DFT results

Calculations on Mg2GeO4 (space group Fd-3m) (temperature: 300, bands: hse06, carriers: electrons, doping: 19) with AMSET (r²SCAN's bands fitted to HSE06's, with spin-orbit coupling) yield an AMSET electron drift mobility at T = 300 K of 247 cm2/V·s, a second-best-axis μn at 300 K computed with AMSET of 247 cm2/V·s, a Fröhlich scattering fraction for electrons in the impurity-free crystal at 300 K of 96 %, a 1/τ_POP (electrons, pure crystal, 300 K) of 19.4 per ps, a μn from AMSET at 300 K and 10¹⁹ electrons/cm³ of 110 cm2/V·s and an n-type electrical conductivity from AMSET at a carrier density of 10¹⁹ cm⁻³ and T = 300 K of 177 S/cm. With AMSET (r²SCAN's bands fitted to HSE06's, with spin-orbit coupling), we obtain for ZrSeS (space group P3m1) (temperature: 300, bands: hse06, carriers: electrons, doping: 19) an AMSET electron drift mobility at T = 300 K of 35 cm2/V·s, a second-best-axis μn at 300 K computed with AMSET of 45 cm2/V·s, a Fröhlich scattering fraction for electrons in the impurity-free crystal at 300 K of 94 %, a 1/τ_POP (electrons, pure crystal, 300 K) of 79.3 per ps, a μn from AMSET at 300 K and 10¹⁹ electrons/cm³ of 48 cm2/V·s and an n-type electrical conductivity from AMSET at a carrier density of 10¹⁹ cm⁻³ and T = 300 K of 76 S/cm.